Ba4Zn2As2BiSb (space group Pm) by DFT-HSE06 -> ΔE_mix vs. P21/m Ba2ZnAsSb and P21/m Ba2ZnAsBi 0.782 meV/atom